Calculated properties

Task: estimate the ωB97M-V/SMD//B3LYP-D4 result for the aqueous cleavage of the Si-O bond of Si(OH)3-OH by water (helped by H2PO4⁻) (explicit solvation by 3 further H2O, 1 mol dm⁻³ etchant, by an associative mechanism) (remark: this method missed its lab check).
Answer: gas-phase ΔE_el part of the activation Gibbs energy at 25 °C -66.4 kJ mol⁻¹, implicit solvation contribution to the free energy barrier at 25 °C 65.7 kJ mol⁻¹, ΔZPE term of the free-energy barrier ΔG‡ at 25 °C 5.4 kJ mol⁻¹, ΔH_therm contribution to ΔG‡(25 °C) -3.9 kJ mol⁻¹ and entropic contribution (−TΔS‡) to the Gibbs free energy of activation at 25 °C 58.6 kJ mol⁻¹

Task: estimate the ωB97M-V/SMD//B3LYP-D4 result for the aqueous cleavage of the In-N bond of In(NH2)2(NH3)-NHIn(NH2)2(NH3) (a cluster model of InN) by HF (3 further explicit waters, etchant at 1 mol/L, a path on which the metal first binds the new group) (remark: this method missed its lab check; the metal has fewer neighbors than in many solids, so may react far more easily than its film; the metal may hold too few waters; ωB97M-V's barriers on metals are below measured ones; forms with a further bridge, which can be much lower, were left out).
Answer: gas-phase ΔE_el part of the activation Gibbs energy at 25 °C 28.1 kJ mol⁻¹, implicit solvation contribution to the free energy barrier at 25 °C 23.5 kJ mol⁻¹, ΔZPE term of the free-energy barrier ΔG‡ at 25 °C -1.4 kJ mol⁻¹, ΔH_therm contribution to ΔG‡(25 °C) -2.8 kJ mol⁻¹ and entropic contribution (−TΔS‡) to the Gibbs free energy of activation at 25 °C 5.6 kJ mol⁻¹

Task: estimate the ωB97M-V/SMD//B3LYP-D4 result for the aqueous-phase hydrolysis of the Y-O linkage by water in the Y(OH)2(H2O)-OY(OH)2(H2O) cluster representing Y2O3 (pure-water hydrolysis, 3 explicit water molecules added) (remark: this method missed its lab check; the metal has fewer neighbors than in many solids, so may react far more easily than its film; the metal may hold too few waters; ωB97M-V's barriers on metals are below measured ones; forms with a further bridge, which can be much lower, were left out).
Answer: gas-phase ΔE_el part of the activation Gibbs energy at 25 °C 44.9 kJ mol⁻¹, implicit solvation contribution to the free energy barrier at 25 °C -18.1 kJ mol⁻¹, ΔH_therm contribution to ΔG‡(25 °C) -6.0 kJ mol⁻¹ and entropic contribution (−TΔS‡) to the Gibbs free energy of activation at 25 °C 13.7 kJ mol⁻¹

Task: estimate the ωB97M-V/SMD//B3LYP-D4 result for Si-N bond breaking by aqueous NH4⁺/HF2⁻ etchant in the Si nitride model cluster Si(OH)F2-NHSiH3 (microsolvated by 3 additional H2O, c(preassociated etchant) = 1 mol/L, associative path) (remark: this method missed its lab check; ωB97M-V's Si-N barriers are far below those from measured etch rates).
Answer: gas-phase ΔE_el part of the activation Gibbs energy at 25 °C -16.4 kJ mol⁻¹, implicit solvation contribution to the free energy barrier at 25 °C -24.9 kJ mol⁻¹, ΔZPE term of the free-energy barrier ΔG‡ at 25 °C 12.2 kJ mol⁻¹, ΔH_therm contribution to ΔG‡(25 °C) -1.2 kJ mol⁻¹ and entropic contribution (−TΔS‡) to the Gibbs free energy of activation at 25 °C 57.1 kJ mol⁻¹

Task: estimate the ωB97M-V/SMD//B3LYP-D4 result for the aqueous cleavage of the Si-O bond of Si(OH)2-O in the ring Si(OH)2O(SiH2O)3 (a cluster model of SiO2) by OH⁻ with N(CH3)4⁺ (3 further explicit waters, etchant at 1 mol/L, its parts already together, associative path) (remark: this method missed its lab check).
Answer: gas-phase ΔE_el part of the activation Gibbs energy at 25 °C 30.3 kJ mol⁻¹, implicit solvation contribution to the free energy barrier at 25 °C 27.2 kJ mol⁻¹, ΔZPE term of the free-energy barrier ΔG‡ at 25 °C -5.8 kJ mol⁻¹, ΔH_therm contribution to ΔG‡(25 °C) -2.0 kJ mol⁻¹ and entropic contribution (−TΔS‡) to the Gibbs free energy of activation at 25 °C 3.1 kJ mol⁻¹

Q: What does ωB97M-V/SMD//B3LYP-D4 give for the breaking of the Hf-O bond by HCl(aq) in hafnium silicate modeled as the cluster Hf(OH)3-OSi(OH)3 (1 M pre-complexed etchant, +3 explicit H2O, new metal-ligand bond forms first) (remark: this method missed its lab check; the metal has fewer neighbors than in many solids, so may react far more easily than its film; the metal may hold too few waters; ωB97M-V's barriers on metals are below measured ones; forms with a further bridge, which can be much lower, were left out)?
A: The gas-phase ΔE_el part of the activation Gibbs energy at 25 °C is -32.4 kJ mol⁻¹, the implicit solvation contribution to the free energy barrier at 25 °C is 85.3 kJ mol⁻¹, the ΔZPE term of the free-energy barrier ΔG‡ at 25 °C is 6.9 kJ mol⁻¹, the ΔH_therm contribution to ΔG‡(25 °C) is -6.5 kJ mol⁻¹ and the entropic contribution (−TΔS‡) to the Gibbs free energy of activation at 25 °C is 15.3 kJ mol⁻¹.

Task: estimate the ωB97M-V/SMD//B3LYP-D4 result for the Si–O cleavage reaction Si(CH3)(OH)2–OSi(OH)3 + HF2⁻ + NH4⁺ in water (cluster model of low-κ OSG) (microsolvated by 3 additional H2O, c(preassociated etchant) = 1 mol/L, associative path) (remark: this method missed its lab check).
Answer: gas-phase ΔE_el part of the activation Gibbs energy at 25 °C -45.1 kJ mol⁻¹, implicit solvation contribution to the free energy barrier at 25 °C 20.8 kJ mol⁻¹, ΔZPE term of the free-energy barrier ΔG‡ at 25 °C 16.3 kJ mol⁻¹, ΔH_therm contribution to ΔG‡(25 °C) -6.9 kJ mol⁻¹ and entropic contribution (−TΔS‡) to the Gibbs free energy of activation at 25 °C 70.5 kJ mol⁻¹

Task: estimate the ωB97M-V/SMD//B3LYP-D4 result for neutral hydrolysis of the Si-O bond of Si(CF3)(OH)2-OSiH3 in water (cluster model of a low-k film or silane monolayer) (extra explicit H2O: 3, medium: pure water, mechanism: associative) (remark: this method missed its lab check).
Answer: gas-phase ΔE_el part of the activation Gibbs energy at 25 °C -13.4 kJ mol⁻¹, implicit solvation contribution to the free energy barrier at 25 °C -10.5 kJ mol⁻¹, ΔZPE term of the free-energy barrier ΔG‡ at 25 °C 13.7 kJ mol⁻¹, ΔH_therm contribution to ΔG‡(25 °C) -5.2 kJ mol⁻¹ and entropic contribution (−TΔS‡) to the Gibbs free energy of activation at 25 °C 57.5 kJ mol⁻¹

Q: What does ωB97M-V/SMD//B3LYP-D4 give for Si-O hydrolysis in SiF3-OSi(NH2)3 (SiON cluster model, aqueous, H3PO4-assisted) (explicit solvation by 3 further H2O, 1 mol dm⁻³ etchant, by an associative mechanism) (remark: this method missed its lab check; another of the molecules may react from a side branch more easily)?
A: The gas-phase ΔE_el part of the activation Gibbs energy at 25 °C is 27.7 kJ mol⁻¹, the implicit solvation contribution to the free energy barrier at 25 °C is 15.9 kJ mol⁻¹, the ΔZPE term of the free-energy barrier ΔG‡ at 25 °C is -8.9 kJ mol⁻¹, the ΔH_therm contribution to ΔG‡(25 °C) is -5.7 kJ mol⁻¹ and the entropic contribution (−TΔS‡) to the Gibbs free energy of activation at 25 °C is 12.0 kJ mol⁻¹.

Task: estimate the ωB97M-V/SMD//B3LYP-D4 result for the aqueous cleavage of the Sn-O bond of Sn(CH3)(OH)2-OSn(OH)2CH3 (a cluster model of a tin-oxo resist) by HF2⁻ with NH4⁺ (3 further explicit waters, etchant at 1 mol/L, its parts already together, a path on which the metal first binds the new group) (remark: this method missed its lab check; the metal has fewer neighbors than in many solids, so may react far more easily than its film; the metal may hold too few waters; ωB97M-V's barriers on metals are below measured ones; forms with a further bridge, which can be much lower, were left out).
Answer: gas-phase ΔE_el part of the activation Gibbs energy at 25 °C -59.8 kJ mol⁻¹, implicit solvation contribution to the free energy barrier at 25 °C 85.9 kJ mol⁻¹, ΔZPE term of the free-energy barrier ΔG‡ at 25 °C 3.1 kJ mol⁻¹, ΔH_therm contribution to ΔG‡(25 °C) -1.7 kJ mol⁻¹ and entropic contribution (−TΔS‡) to the Gibbs free energy of activation at 25 °C 4.2 kJ mol⁻¹

Task: estimate the ωB97M-V/SMD//B3LYP-D4 result for the aqueous cleavage of the Si-Ge bond of SiH-Ge at a corner of a ten-atom cage cut from silicon and capped with H, as on a (111) face, with Si elsewhere (a cluster model of SiGe) by F⁻ (3 further explicit waters, etchant at 1 mol/L, associative path) (remark: this method missed its lab check; ωB97M-V's barriers for Ge and SiGe are far above those from measured etch rates).
Answer: gas-phase ΔE_el part of the activation Gibbs energy at 25 °C -64.0 kJ mol⁻¹, implicit solvation contribution to the free energy barrier at 25 °C 103.0 kJ mol⁻¹, ΔZPE term of the free-energy barrier ΔG‡ at 25 °C -5.8 kJ mol⁻¹, ΔH_therm contribution to ΔG‡(25 °C) -0.6 kJ mol⁻¹ and entropic contribution (−TΔS‡) to the Gibbs free energy of activation at 25 °C 59.2 kJ mol⁻¹

Q: What does ωB97M-V/SMD//B3LYP-D4 give for Si nitride Si-N scission by H3PO4 (Si(OH)3-NHSiH3 cluster, aqueous phase) (explicit solvation by 2 further H2O, 1 mol dm⁻³ etchant, by an associative mechanism) (remark: this method missed its lab check; ωB97M-V's Si-N barriers are far below those from measured etch rates)?
A: The gas-phase ΔE_el part of the activation Gibbs energy at 25 °C is -64.6 kJ mol⁻¹, the implicit solvation contribution to the free energy barrier at 25 °C is 31.9 kJ mol⁻¹, the ΔZPE term of the free-energy barrier ΔG‡ at 25 °C is 14.2 kJ mol⁻¹, the ΔH_therm contribution to ΔG‡(25 °C) is -3.2 kJ mol⁻¹ and the entropic contribution (−TΔS‡) to the Gibbs free energy of activation at 25 °C is 58.4 kJ mol⁻¹.